## In7P2As5 (R3m)
HSE06 hybrid DFT results
computed E_gap: 0.59 eV